Calculated properties

ScLiSn (space group F-43m), neutral Sc vacancy, 24-atom cell, from the pure elements
functional: GGA-PBEsol
remark: doubtful: it includes the strain energy of another functional's geometry
formation energy: 0.8 eV

MgZn5S3Se3 (space group P3m1), neutral missing selenium atom (site 3 of 3), supercell size: 36 atoms, reference: pure elements
functional: PBEsol+D3(BJ)
remark: doubtful: it includes the strain energy of another functional's geometry
formation energy: 3.8 eV

WMo2CrN4 (space group P-3m1), neutral Mo-on-Cr antisite, 32-atom cell, from the pure elements
functional: GGA-PBE
formation energy: 0.5 eV

Ga2AlP3 (space group I-4m2), neutral missing aluminum atom, supercell size: 30 atoms, reference: pure elements
functional: GGA-PBEsol
formation energy: 4.9 eV

AlInN2 (space group R-3m), neutral In-on-Al antisite, 28-atom cell, from the pure elements
functional: r²SCAN+rVV10
remark: doubtful: it includes the strain energy of another functional's geometry
formation energy: 3.3 eV

Li8SeS3 (space group Pm-3m), neutral missing sulfur atom, supercell size: 48 atoms, reference: pure elements
functional: r²SCAN+D3(BJ)
remark: doubtful: it includes the strain energy of another functional's geometry
formation energy: 5.5 eV

VW4Ge3Si7 (space group Cm), neutral missing silicon atom (site 6 of 7), supercell size: 30 atoms, reference: pure elements
functional: PET-MAD-S 1.6 (machine-learned potential)
formation energy: 2.0 eV

Zr2S2SeTe, neutral antisite tellurium on the selenium sublattice in a sheet, supercell size: 36 atoms, reference: pure elements
functional: MACE-MPA-0 (machine-learned potential)
formation energy: 0.6 eV

InGa2Al3As6 (space group Pm), neutral copper interstitial, supercell size: 24 atoms, reference: pure elements
functional: revPBE+D3(BJ)
remark: doubtful: it includes the strain energy of another functional's geometry
formation energy: 1.9 eV

Cd3Hg2S3Se2 (space group R3m), neutral antisite mercury on the selenium sublattice (next to 4 Hg), supercell size: 40 atoms, reference: pure elements
functional: rev-vdW-DF2
remark: doubtful: it includes the strain energy of another functional's geometry
formation energy: 1.7 eV

CuO (space group P4_2/mmc), neutral missing oxygen atom, O-rich case, periodic cell with 32 atoms
functional: GGA-PBEsol
remark: doubtful
formation energy: 2.0 eV

In2Ga3Sb5 (space group P1), neutral Sb vacancy (site 2 of 5), 30-atom cell, from the pure elements
functional: PET-OMat-S (machine-learned potential)
formation energy: 1.8 eV

Ca3La3Pb2 (space group R-3m), neutral missing lanthanum atom, supercell size: 32 atoms, reference: pure elements
functional: PBE+D3
remark: doubtful: it includes the strain energy of another functional's geometry
formation energy: 1.4 eV

Cd2SSe (space group P-4m2), neutral antisite sulfur on the selenium sublattice, 32-atom supercell at +3% equibiaxial strain parallel to (001), pure elements as reservoirs
functional: PET-OMat-S (machine-learned potential)
formation energy: 0.0 eV

cubic SrF2 (space group Fm-3m), neutral missing fluorine atom, F-rich case, periodic cell with 24 atoms
functional: optB86b-vdW
remark: doubtful: it includes the strain energy of another functional's geometry
formation energy: 6.8 eV

Fe2AlB2 MAB phase, neutral antisite aluminum on the iron sublattice, supercell size: 25 atoms, reference: pure elements
functional: SevenNet-0 (machine-learned potential)
formation energy: 0.8 eV